Within DFT-PBEsol, the (001) surface of W4AlSe8 [F-43m] (5.1 Å film) is found to have a surface energy of 0.48 J/m2.

Within DFT-PBEsol, Sc₂ZrO [P6₃/mmc] is found to have a volume of 16.8 Å³/atom.

Within DFT (r2SCAN), a neutral H interstitial defect in ordered Sn₀.₂₅Si₀.₂₅Ge₀.₅ [Amm2] (32-atom supercell, elemental reference states) is found to have a formation energy of 1.39 eV.

the (001) WMo₂O₆ surface [P4₂/mnm] (film 4.0 angstroms in thickness) was studied in r2SCAN+rVV10, where its calculated band gap equals 0.00 eV.

La₉AlSn₂ [P4/mmm] was studied in r2SCAN+SOC, where its density of states within about 0.4 eV of the Fermi level equals 1.152 states/eV per atom.

A Sn-for-Sc substitution in ScAlO₃ perovskite [Pnma] (1 out of 8) was studied in vdW-DF-C09 (remark: doubtful: it includes the strain energy of another functional's geometry), where its substitution energy equals 7.11 eV.

the (101̄0) GdPt₂In surface [P6₃/mmc] (film 3.9 angstroms in thickness) was studied in hybrid DFT (HSE06), where its density of states within about 0.2 eV of the Fermi level equals 0.476 states/eV per atom and its largest spin moment on one atom equals 7.102 μB.

Within DFT (r2SCAN), a neutral Ga monovacancy in Nb₃GaC [Cmcm] (30-atom supercell) is found to have a mean outward shift of the defect site's first shell of neighbours of -0.038 Å and a largest shift of a host atom of 0.133 Å.

A neutral Cu interstitial in SrPdPt2O6 [Cmmm] (30-atom cell) was studied in DFT-PBEsol, where its density of states within about 0.4 eV of the Fermi level equals 0.267 states/eV per atom.

A sheet of HfTaS2Se2 [C2/m] (2 layers) was studied in HISS (remark: doubtful), where its work function equals 5.10 eV.

Within HSE06+D3(BJ), a Se-for-S substitution (3-fold site) in Sb₂STe₂ [Cm] (1 out of 6) (remark: doubtful: the cell isn't fully relaxed) is found to have a substitution energy of -0.06 eV.

A (11-20) film of MgScIr₂Ga₂ (approximately 9 Å thick, with Ge on the outermost Ga sites) was studied in DFT-PBEsol (remark: doubtful), where its density of states within about 0.2 eV of the Fermi level equals 0.474 states/eV per atom.

Within DFT-PBEsol, the (110) Pd₂B surface [Pnnm] (film 6.9 angstroms in thickness) is found to have a work function of 4.51 eV.

Within r2SCAN-L, a Ti-for-Mg substitution in hexagonal MgB₂ (1 out of 8) is found to have a substitution energy of -2.00 eV.

Within DFT-PBEsol, the (001) PbO₂ surface [Pnma] (film 8.5 angstroms in thickness) (remark: doubtful: the cells may differ in a second way, such as a distortion that only some of them made, so their differences needn't come from the stated change) is found to have an electron affinity of 7.57 eV.

Within DSH, a Pb-for-Ga substitution in hexagonal YGaO₃ [P6₃cm] (1 out of 6) (remark: doubtful) is found to have a net spin moment of the cell of 0.500 μB and a largest spin moment on one atom of 0.135 μB.

the (100) CsCuSe surface [Cmcm] (film 8.2 angstroms in thickness) was studied in hybrid DFT (HSE06), where its calculated smallest direct gap equals 1.256 eV.

A neutral Ga monovacancy (site 2 of 4) in In₂Ga₄P₅Sb [Cm] (36-atom supercell) was studied in DFT-PBEsol, where its mean outward shift of the defect site's first shell of neighbours equals -0.159 Å and its largest shift of a host atom equals 0.256 Å.

Within SCAN+rVV10, a (10-10) film of Fe₂Ge (approximately 11 Å thick, with Pt on the outermost Fe sites) is found to have a density of states within about 0.2 eV of the Fermi level of 0.579 states/eV per atom, a spin polarisation near the Fermi level of -45.94 % and a largest spin moment on one atom of 2.886 μB.

Within PET-OMat-S (machine-learned potential), Co₂Ni₅Ir [I4/mmm] (remark: doubtful: the cell and its end members may not have kept one structure) is found to have an energy of mixing from CoIr3 and CoNi3 in the Pm-3m structure of 6.536 meV/atom.

Within DFT (r2SCAN), the (100) Fe₃Ni₄Ga surface [I4/mmm] (film 7.1 angstroms in thickness) is found to have a calculated band gap of 0.00 eV.

the (101̄1) Pt₂Sn₅ surface [R3̄m] (film 11.7 angstroms in thickness) was studied in PET-MAD-S 1.6 (machine-learned potential), where its surface energy equals 0.65 J/m2.

Within DFT-PBEsol, the (010) Pd₄Au₃Sn₂ surface [C2/m] (film 6.2 angstroms in thickness) is found to have a surface energy of 1.25 J/m2.

ScIrAu2 [P4/mmm] was studied in DFT (r2SCAN), where its density of states within about 0.4 eV of the Fermi level equals 0.184 states/eV per atom.

Ru substituting for Mg in chalcopyrite MgSiAs2 [I-42d] (1 in 10) was studied in LAK, where its net spin moment of the cell equals 2 μB and its largest spin moment on one atom equals 1.363 μB.

Within r2SCAN+D3(BJ), NbSn₂PtS₈ [P2/m] is found to have a volume of 21.7 Å³/atom.

A Cd-for-Zn substitution in Pd₂NiZn [P4/mmm] (1 out of 8) was studied in MACE-MPA-0 (machine-learned potential), where its substitution energy equals 0.74 eV.

A Sr-for-Ba substitution in BaRhCu₂ [R3m] (1 out of 8) was studied in hybrid DFT (HSE06), where its density of states within about 0.4 eV of the Fermi level equals 0.387 states/eV per atom.

Within rMS-RPBEl, ordered In₀.₂₅Al₀.₇₅P₀.₂₅As₀.₇₅ [Pm] is found to have a calculated widest gap near the Fermi level of 1.598 eV and a calculated gap between filled and empty levels of 1.598 eV.

the (100) YTe₂ surface [P4/nmm] (film 6.6 angstroms in thickness) was studied in DFT (r2SCAN), where its density of states within about 0.2 eV of the Fermi level equals 0.759 states/eV per atom.

TaNb₂Mo₃ [Cmmm] was studied in r2SCAN+rVV10, where its calculated band gap equals 0.00 eV.

Within DFT-PBEsol, Y2RuNi [P4/mmm] (remark: without LO-TO splitting) is found to have a highest zone-center phonon of 223 cm-1.